Computed values

Compound  Symmetry  Method  Remark  Energy of mixing from SnS and SnSe in the P21/m structure [meV/atom]
ordered SnSe0.25S0.75  Cm, no. 8  PET-MAD-S 1.6 (machine-learned potential)  doubtful: it includes the strain energy of another functional's geometry  2.74
ordered SnSe0.5S0.5  Pm, no. 6  LAK  doubtful: it includes the strain energy of another functional's geometry  5.23